First-principles data

Sc3SbSe2 (P-3m1) / r²SCAN, from the optical spectrum / plasma frequency of the Drude term 4.04 eV
A-site-ordered perovskite Ru4Cu3SrO12 / r²SCAN, from the optical spectrum / plasma frequency of the Drude term 2.28 eV
Au2YSi2 (I4/mmm), wavelength: 633, thickness: 10 / PBEsol, from the optical spectrum / plasma frequency of the Drude term 4.98 eV
AlGa2Y6 (Immm) / r²SCAN, from the optical spectrum / plasma frequency of the Drude term 1.25 eV
InHf3N2 (P63/mmc) / r²SCAN, from the optical spectrum / plasma frequency of the Drude term 3.04 eV
InNi2PbO6 (R3) / r²SCAN, from the optical spectrum / plasma frequency of the Drude term 2.17 eV
AlFeNb6 (Pm-3) / r²SCAN, from the optical spectrum / plasma frequency of the Drude term 2.95 eV
VO2(M) / r²SCAN, from the optical spectrum / plasma frequency of the Drude term 2.21 eV